Computed values

[PBEsol] AlO₃V in #194, AFM ↑↑↓↓: net magnetic moment = 0.00 μB/atom
[PET-OMat-S (machine-learned potential)] As₄Cu₃Mg₃ in #215: lowest optical phonon at the zone centre (negative if imaginary) = 40.97 cm⁻¹
[SevenNet-0 (machine-learned potential)] Li₂PbSn in #216 (remark: without LO-TO splitting): highest zone-center phonon frequency = 176 cm-1
[PBEsol] La₃Mg₄Sc in #123 (remark: doubtful: the k-mesh, or the interpolation on it, may be too coarse): lattice constant c = 15.54 Å
[r²SCAN] Sc3CoCu2 in P4/mmm (remark: doubtful: it includes the strain energy of another functional's geometry): formation energy = -0.30 eV/atom
[r²SCAN] FeGa₄ in #123 (remark: doubtful): formation energy = 0.02 eV/atom
[PET-OMat-S (machine-learned potential)] MnNaO₅P in #2, +1.5% [001]/[010] shear strain: energy relative to the unstrained cell = 0.226 meV/atom, shear stress = 0.453 GPa
[MACE-MPA-0 (machine-learned potential)] Y2Zr2S7 in C2/m (remark: without LO-TO splitting): highest zone-center phonon frequency = 398 cm-1
[r²SCAN] Be₂Mg₃Se₄Te in #44: mean electron effective mass = 0.41 m_e
[PBEsol] CuNi₂Ti₅ in #44: elastic Debye temperature = 295.2 K
[MACE-MPA-0 (machine-learned potential)] PtRe₃S₄Te₄ in #160: volume = 23.2 Å³/atom
[r²SCAN] Fe₃HfP₂Ti in #160: volume = 12.6 Å³/atom
[LDA] BaKSb in #216: bulk modulus = 23 GPa
[MACE-MPA-0 (machine-learned potential)] CaRh₂ in #227: volume = 18.3 Å³/atom
[HSE06] Ir₇Ni₂Rh in #156, ε = +3% along [0001], all other strain components zero: calculated band gap = 0.00 eV
[PBEsol] CaAl2Te4 in I422: lowest optical phonon at the zone centre (negative if imaginary) = 48.30 cm⁻¹